Sc4PAsBi2 (space group P2/m)
functional: MACE-MPA-0 (machine-learned potential)
formation energy per atom: -1.0 eV/atom

YHfNO2 (space group I212121)
functional: PBEsol
remark: doubtful: two programs disagree under PBEsol
formation energy per atom: -2.9 eV/atom

VNbTaN$_3$ (space group Cm)
functional: LDA
remark: doubtful: it includes the strain energy of another functional's geometry
formation energy per atom: -1.5 eV/atom

Zn$_4$S$_3$Te (space group R3m)
functional: LDA
remark: doubtful: it includes the strain energy of another functional's geometry
formation energy per atom: -0.7 eV/atom